Task: estimate the HISS result for a two-dimensional structure of trigonal ordered NiSe0.5S1.5 (P-3m1) (1 layer).
Answer: calculated E_g 0.94 eV

Q: What does DFT-PBEsol give for a two-dimensional structure of Pt3S2Te4?
A: The calculated E_g is 0.44 eV.

Task: estimate the hybrid DFT (HSE06) result for tetragonal NbCo4Al5(110) (P4/mmm) (4.0 Å film).
Answer: calculated E_g 0.00 eV

Q: What does HISS give for orthorhombic CaPd2Sb (Pnma)?
A: The calculated E_g is 0.00 eV.

Q: What does HISS give for the (110) surface of ZrNi5Al4 (P4/mmm) (4.1 Å film)?
A: The calculated E_g is 0.00 eV.

Q: What does hybrid DFT (HSE06) give for a slab cut parallel to the (010) plane of Pd6Cu5Ge (about 13 Å thick (on the ordered crystal's own axes), with Ni for the outermost Cu)?
A: The calculated E_g is 0.00 eV.

Task: estimate the DFT-PBEsol result for the (010) surface of MgLa2ZrO6 (P21/c) (11.5 Å film).
Answer: calculated E_g 3.48 eV

Q: What does DFT (r2SCAN) give for the (110) surface of Ti3Ir2Pd (P4/mmm) (8.1 Å film)?
A: The calculated E_g is 0.00 eV.

Task: estimate the M06-SX result for orthorhombic AgGa2AsS2 (F222).
Answer: calculated E_g 1.32 eV

Q: What does r2SCAN+rVV10 give for tetragonal TaCo4Ga3(100) (I4/mmm) (8.2 Å film)?
A: The calculated E_g is 0.00 eV.

Q: What does DFT (LDA) give for a slab cut parallel to the (100) plane of Ru4Ir4Co (about 8 Å thick (on the ordered crystal's own axes), with Cu for the outermost Ir)?
A: The calculated E_g is 0.00 eV.

Task: estimate the hybrid DFT (HSE06) result for tetragonal V3Cr2Al (P4/mmm).
Answer: calculated E_g 0.00 eV

Task: estimate the HSE06+D3(BJ) result for a two-dimensional structure of monoclinic TaMo2S3Se3 (Cm) (1 layer).
Answer: calculated E_g 0.00 eV

Q: What does hybrid DFT (HSE06) give for tetragonal YCo2Si2 (I4/mmm)?
A: The calculated E_g is 0.00 eV.

Q: What does DFT-PBEsol give for trigonal MgCd2STe2(11-20) (P3m1) (8.8 Å film)?
A: The calculated E_g is 1.70 eV.

Q: What does HSE06+D3(BJ) give for trigonal VTaCSe2 (P3m1)?
A: The calculated E_g is 0.00 eV.

Task: estimate the DFT (LDA) result for tetragonal Li2O(101) (P42/mnm) (12.4 Å film).
Answer: calculated E_g 2.97 eV
Experiment gives bulk Li2O (Fm-3m) a band gap of 8.0 eV (single crystal).

Task: estimate the DD-r2SCANH result for Ba5Bi2O2 (C2/m).
Answer: calculated E_g 1.64 eV

Task: estimate the hybrid DFT (HSE06) result for tetragonal ordered Zr0.5Ti0.5Pd(110) (P4/mmm) (13.0 Å film).
Answer: calculated E_g 0.00 eV

Task: estimate the N12-SX result for trigonal HgSbP(11-20) (P3m1) (5.8 Å film).
Answer: calculated E_g 1.12 eV

Task: estimate the hybrid DFT (HSE06) result for monoclinic Ru3Co2Ni2 (Cm).
Answer: calculated E_g 0.00 eV

Q: What does vdW-DF-cx give for the (311) surface of L12 CrPt3 (Pm-3m) (5.8 Å film)?
A: The calculated E_g is 0.00 eV.

Task: estimate the r2SCAN+D4 result for a two-dimensional structure of monoclinic B2S2O9 (C2) (1 layer).
Answer: calculated E_g 8.04 eV

Q: What does optB88-vdW give for monoclinic AsS2 (C2)?
A: The calculated E_g is 1.76 eV.